Computed values

Crystal & Space group & System & Functional & Remark & Result \\
\hline
body-centered cubic gold & - & arsenic at a substitutional site (AsAu), 1 in 32 & DFT (PBEsol) & - & lattice constant a 3.246 Å; average distance from the dopant site to its 8 nearest neighbors 2.788 Å; lattice volume change on a per-atom basis 0.175 % \\
V$_{4}$MoIr$_{5}$ & P4/mmm & (101) slab, 5.4 Å film & r2SCAN meta-GGA & - & surface formation energy 3.01 J/m² \\
YSc2Ag3S6 & P31m & - & SCAN+rVV10 & - & electron effective mass 0.75 m₀ \\
MgSnIn$_{4}$Se$_{8}$ & R3m & neutral vacancy on the indium sublattice (VIn) (6-fold site), 28-atom cell, from the pure elements & PET-OMAD-S (machine-learned potential) & - & energy of formation 1.74 eV \\
Mg2STe & I-42d & (110) surface, 8.6 Å film & HISS & - & VBM depth below vacuum 6.68 eV \\
Pt$_{2}$AgS$_{3}$ & P$\bar{3}$m1 & - & GW (G0W0@HSE06) & - & computed bandgap 0.60 eV \\
Fe$_{15}$Ni & Pm$\bar{3}$m & cobalt replacing iron (CoFe) (site 4 of 4), 1 in 30 & OFR2 & - & DOS near E$_{F}$ (about ±0.4 eV) 0.829 states/eV per atom; spin polarisation in the vicinity of the Fermi level -11.24 %; net magnetic moment of the simulation cell (spin only) 76.24 μ_B; largest local magnetic moment (spin contribution) 2.606 μ_B \\
Na$_{4}$InBr$_{5}$ & - & (100)-oriented film, about 14 Å thick ({310} on the underlying cubic axes), with Ag for the outermost Na & optB88-vdW & - & VBM depth below vacuum 4.85 eV \\
CaMg$_{2}$Cu$_{2}$ & I4/mmm & (100) slab, 8.3 Å film & HSE06 hybrid DFT & doubtful: it includes the strain energy of another functional's geometry & surface formation energy 0.82 J/m² \\
Au$_{6}$CuAl$_{2}$ & Fmmm & (001) slab, 12.4 Å film & HSE06 hybrid DFT & - & computed bandgap 0.00 eV \\
LaRuPdSi$_{2}$ & I$\bar{4}$m2 & - & PET-MAD-S 1.6 (machine-learned potential) & without LO-TO splitting & maximum zone-center phonon frequency (no LO-TO splitting) 321 cm-1 \\
ScIn$_{2}$N$_{3}$ & P$\bar{3}$m1 & magnesium replacing scandium (MgSc), 1 in 4 & r2SCAN+D3(BJ) & - & substitution energy E$_{sub}$ 3.59 eV \\
TaPt2Se3Te3 & Cm & (010) surface, 3.8 Å film & SOGGA & - & electron work function 5.27 eV \\
Fe$_{3}$CoPtNi & P4mm & (110) slab, 7.5 Å film & DFT (PBEsol) & - & magnetic moment per atom 1.85 μB per atom \\
Pd3Bi3Sb & R-3 & As substituting for Bi, 1 in 12 & r2SCAN meta-GGA & doubtful: it includes the strain energy of another functional's geometry & substitution energy E$_{sub}$ 0.21 eV \\
Mg$_{2}$Al$_{3}$InTe$_{8}$ & Pm & - & HSE06 hybrid DFT & - & E$_{f}$ -0.66 eV/atom \\